HSE06 run on GaZr₂NbO₈ (I4̄2m) finished: calculated minimum direct band gap = 4.55 eV
r2SCAN run on KB3Se5 (Pna21) finished: cell volume per atom = 24.2 Å3/atom
HSE06 with independent particles, at long wavelengths run on wurtzite cadmium(II) selenide (P6₃mc), wavelength: 248 finished: long-wavelength refractive index (HSE06-IPA) = 2.39, long-wavelength birefringence in the independent-particle approximation with HSE06 bands = 0.011; vs experimental value: refractive index = 2.55 (wurtzite, at 860 nm), size of the birefringence = 0.019 (single crystal, positive (ne > no))
r2SCAN+rVV10 run on AgCu₂TaSe₄ (P4̄2m) finished: net magnetic moment μ = 0.00 μ_B/atom